{"compound": "In2Ga2N3Sb", "space_group": "R3m", "system": "at 8 GPa", "method": "DFT (r2SCAN)", "unit-cell edge length a [Å]": 3.289, "lattice parameter c [Å]": 41.33, "mass density [g/cm3]": 6.856, "mean nearest-neighbour distance [Å]": 2.091, "minimum distance from Ga to its nearest neighbors [Å]": 1.918, "longest Ga bond length in the first coordination shell [Å]": 1.996}